{"formula": "largely disordered TiTl/HfO2, interfacial oxygen 4.5 nm⁻²", "xc": "r2SCAN meta-GGA", "remark": "a learned potential made the glass; this method failed its lab check", "effective metal work function [eV]": 3.748}
{"formula": "AlTi/SiO2", "xc": "r2SCAN meta-GGA", "remark": "a learned potential made the glass", "effective metal work function [eV]": 4.082, "work function of the separated electrode [eV]": 4.020}
{"formula": "largely disordered PbTi/ZrO2, interfacial oxygen 7 nm⁻²", "xc": "r2SCAN meta-GGA", "remark": "a learned potential made the glass; this method failed its lab check", "effective metal work function [eV]": 3.993}
{"formula": "crystalline Pt3Cu/Al2O3, interfacial oxygen 2 nm⁻²", "xc": "r2SCAN meta-GGA", "remark": "a learned potential made the glass; this method failed its lab check", "effective metal work function [eV]": 6.141}
{"formula": "Ti/HfO2", "xc": "r2SCAN meta-GGA", "remark": "a learned potential made the glass; this method failed a lab check: effective work function on HfO₂", "effective metal work function [eV]": 3.539}
{"formula": "In3Ir/Al2O3", "xc": "r2SCAN meta-GGA", "remark": "a learned potential made the glass; this method failed a lab check: effective work function on HfO₂", "effective metal work function [eV]": 3.915}
{"formula": "crystalline TiW on amorphous ZrO2", "xc": "r2SCAN meta-GGA", "remark": "a learned potential made the glass; this method failed its lab check", "effective metal work function [eV]": 3.727}
{"formula": "crystalline AlNi/Al2O3", "xc": "r2SCAN meta-GGA", "remark": "a learned potential made the glass; this method failed its lab check", "effective metal work function [eV]": 4.142}
{"formula": "crystalline MoTiC2/Al2O3", "xc": "r2SCAN meta-GGA", "remark": "a learned potential made the glass; this method failed its lab check", "effective metal work function [eV]": 4.246}
{"formula": "Hf3Ir/SiO2", "xc": "r2SCAN meta-GGA", "remark": "a learned potential made the glass", "effective metal work function [eV]": 3.636, "work function of the separated electrode [eV]": 3.434, "work of separation W_sep without relaxation [J m-2]": 2.952}
{"formula": "largely disordered BeNi on amorphous Al2O3 with 4.5 O/nm² between them", "xc": "r2SCAN meta-GGA", "remark": "a learned potential made the glass; this method failed its lab check", "effective metal work function [eV]": 4.821}
{"formula": "crystalline WYC2/ZrO2", "xc": "r2SCAN meta-GGA", "remark": "a learned potential made the glass; this method failed its lab check", "effective metal work function [eV]": 3.721}
{"formula": "crystalline Al3Nb on amorphous HfO2 with 4.5 O/nm² between them", "xc": "r2SCAN meta-GGA", "remark": "a learned potential made the glass; this method failed its lab check", "effective metal work function [eV]": 3.598}
{"formula": "Be3Co/ZrO2", "xc": "r2SCAN meta-GGA", "remark": "a learned potential made the glass; this method failed a lab check: effective work function on HfO₂", "effective metal work function [eV]": 3.732}
{"formula": "crystalline NbTaC2/Al2O3", "xc": "r2SCAN meta-GGA", "remark": "a learned potential made the glass; this method failed its lab check", "effective metal work function [eV]": 3.921}
{"formula": "crystalline Zr3Mo on amorphous Al2O3 with 7 O/nm² between them", "xc": "r2SCAN meta-GGA", "remark": "a learned potential made the glass; this method failed its lab check", "effective metal work function [eV]": 3.298}